Computed values

Na2Ga2O2SSe in Pm, no. 6 (+2% equibiaxial strain in (001), other strain components zero) was studied in DFT (PBEsol) (remark: without LO-TO splitting), where its highest-frequency Γ mode without LO–TO splitting equals 671 cm^-1.

Within r2SCAN meta-GGA, Fe2Ni2Tl in R-3m, no. 166 (remark: without LO-TO splitting) is found to have a highest-frequency Γ mode without LO–TO splitting of 229 cm^-1.

RbCdGaBr6 in P312, no. 149 was studied in r2SCAN meta-GGA, where its ε(0) equals 8.

As2SSe2 in R-3m, no. 166 (+3% equibiaxial strain in (0001), other strain components zero) was studied in rVV10, where its lowest zone-center optical phonon frequency (negative if imaginary) equals -68.86 cm^-1.

Sn4ZnSe5 in I4 was studied in r2SCAN meta-GGA, where its cell volume per atom equals 27 Å³ per atom.

Ta4NbMoC3 in P3m1, no. 156 was studied in DFT-LDA, where its E_form equals -0.5 eV/atom.

Within HSE06 hybrid DFT, Sc3In2GaN6 in Amm2 is found to have an E_form of -0.9 eV/atom.

Within r2SCAN meta-GGA, Sc2S3 in R-3 is found to have a lowest zone-center optical phonon frequency (negative if imaginary) of 131.3 cm^-1, an average ε∞ of 6.954, a directionally averaged long-wavelength refractive index of 2.637 and an optical birefringence (extraordinary minus ordinary) of -0.122.